First-principles data

When the neutral V_O defect (site 3 of 3) in B-Ta2O5 in C2/c (28 atoms per supercell) is calculated with r²SCANh, the computed widest gap near the Fermi level is 2.417 eV and the computed gap between filled and empty levels is 1.340 eV. Measurements on Ta2O5 (phase not stated) find a band gap of 4.0 eV (n-type). We ran DFT-LDA on the neutral Ge_Si defect (next to 2 Ge and 2 Si) in GeSi2 in C2/m (biaxial ε∥ = -3% in (001) ({311} in cubic indices), 36 atoms/cell) and found that its computed widest gap near the Fermi level is 0.261 eV and its computed gap between filled and empty levels is 0.261 eV. When a neutral O interstitial in Ge3SiO8 in Cmmm (24-atom cell) is calculated with HSEsol, the computed widest gap near the Fermi level is 3.688 eV and the computed gap between filled and empty levels is 3.688 eV. When the Bi_Sn defect in SnSiO4 in P21 (1 in every 4 substituted) is calculated with HSE06@PBE, the computed widest gap near the Fermi level is 2.120 eV, the computed gap between filled and empty levels is 1.120 eV, the net spin moment of the cell is 1 μB and the largest spin moment on one atom is 0.136 μB. We ran DFT (PBEsol) on a sheet of BiSbSe3 (with +1.5% equibiaxial strain applied in the sheet plane) and found that its computed widest gap near the Fermi level is 0.458 eV and its computed gap between filled and empty levels is 0.458 eV. When In5Ga2P7 in Cm is calculated with DFT (PBEsol), the computed widest gap near the Fermi level is 0.724 eV and the computed gap between filled and empty levels is 0.724 eV. When the Te_Cl defect (site 4 of 4) in HfZrCl8 in P1 (1 in every 24 substituted) is calculated with HSE06@PBE, the computed widest gap near the Fermi level is 1.794 eV, the computed gap between filled and empty levels is 1.737 eV, the net spin moment of the cell is 1 μB and the largest spin moment on one atom is 0.357 μB. We ran vdW-DF-cx on the P_S defect in a sheet of WS2 (1 in every 24 substituted) (remark: doubtful: the moment doesn't fit the electron count, so bands are partly filled on this k-mesh) and found that its computed widest gap near the Fermi level is 1.639 eV and its computed gap between filled and empty levels is 0.000 eV. We ran DFT (PBEsol) on the neutral P_As defect (site 4 of 4) in Ga4AlPAs4 in Cm (30 atoms per supercell) and found that its computed widest gap near the Fermi level is 0.818 eV and its computed gap between filled and empty levels is 0.818 eV. When Ga8Te4Se3S in P3m1 is calculated with HSE06@PBE, the computed widest gap near the Fermi level is 0.812 eV and the computed gap between filled and empty levels is 0.812 eV. We ran B3LYP on the neutral V_O defect (next to 1 Ti) in Hf2ZrTiO8 in Pm (24 atoms per supercell) and found that its computed widest gap near the Fermi level is 3.020 eV and its computed gap between filled and empty levels is 1.790 eV. We ran DFT (r2SCAN) on the O_N defect (site 6 of 8) in SnSi5N8 in Pm (1 in every 16 substituted) and found that its computed widest gap near the Fermi level is 1.495 eV and its computed gap between filled and empty levels is 0.369 eV. We ran PBE0 on the neutral V_Cs defect (site 1 of 2) in Cs2Mg2Br3I3 in P-6m2 (30 atoms per supercell) and found that its computed widest gap near the Fermi level is 4.520 eV, its computed gap between filled and empty levels is 0.809 eV, its net spin moment of the cell is 1 μB and its largest spin moment on one atom is 0.074 μB. We ran DFT-LDA on the neutral V_Si defect (site 1 of 2) in HfSi5N8 in I-4 (28 atoms per supercell) and found that its computed widest gap near the Fermi level is 1.020 eV and its computed gap between filled and empty levels is 0.260 eV. When Ge substituting for Ga (site 2 of 5) in Ga5P4As in Cm (1 in 15) is calculated with DFT (PBEsol), the computed widest gap near the Fermi level is 0.809 eV and the computed gap between filled and empty levels is 0.000 eV. Measurements on undoped GaP0.8As0.2 (alloy, F-43m) find a band gap of 2.06 eV (polycrystal, indirect, photovoltaic and luminescence). When GaAl5As6 in P3m1 is calculated with RPBE+D3, the computed widest gap near the Fermi level is 1.301 eV and the computed gap between filled and empty levels is 1.301 eV.